Calculated properties

formula  case  theory  remark  result
m-HfO₂  N dopant on an O site next to a Sn dopant on a Hf site, charge +4, at a 3-fold site of O, C1 symmetry, local vibrational mode: the highest of 2  HSE06 at r²SCAN's lattice  its lab check passed, but had no case like this  harmonic wavenumber 1171 cm-1
adsorbate-free Ru (0001) facet  surface Ru atom (bonded to 9 Ru, and to Cl and Si of the adsorbate; level with the adsorbate-free surface's top heavy atom) beside intact adsorbed SiCl2, coverage 0.99 per nm²  PBEsol ΔSCF on r²SCAN+rVV10 geometries  its lab check passed, but had no case like this; at best metastable, as a reacted form is lower  core-level Ru 3d5/2 binding energy (from the Fermi level, calibrated to one measured line) 279.79 eV; core-level Ru 3d5/2 binding-energy shift (relative to the substrate's own line) -0.20 eV
Ti substituting for Al at the (112)[1-10] symmetric tilt grain boundary in θ-CuAl2  one solute atom per 0.83 nm²  RPBE  not checked against measurements; the fracture surfaces are metastable  Rice-Wang change in the work of separation per solute atom (negative if embrittling) (solute left where the cleavage finds it) 1.45 eV
HfI4 adsorbed on Co(0001), with a full layer of H in fcc hollows  coverage 1.19 per nm², intact  r²SCAN+rVV10  -  shortest nonbonded distance from adsorbate I to surface Co 4.03 Å; largest change in Hf-I bond length on adsorption 0.006 Å